Simulation summary

Formula, Case, Method, Remark, Midgap formation energy [eV], Lowest-formation-energy charge state at midgap [e]
h-BN, "Mn interstitial, with the pure elements as reservoirs", rev-vdW-DF2 with HSE06 band edges, a lower state may be missing; not checked against measurements, 3.80, 1